DFT results

Formula & Symmetry & Case & Functional & Remark & Isotropic HFCC a$_{iso}$ of antimony-121 [MHz] & Axial hyperfine parameter b of ¹²¹Sb (A∥ = A$_{iso}$ + 2b) [MHz] \\
\hline
diamond cubic Si & Fd-3m & Sb on Si's site next to Se on Si's site, charge 0, spin 1/2, about C3v symmetry, nucleus: Sb with 3 Si at 2.54 to 2.55 Å, part of the defect, 3.94 Å from the atom with the most spin & PBEsol on HSE06 geometries & probably depends on the cell's size; rough, as it's sensitive to the k-mesh; the isotropic part lacks core polarization; in a test radical the isotropic part was over 25% off the all-electron value & 194 & 1.39 \\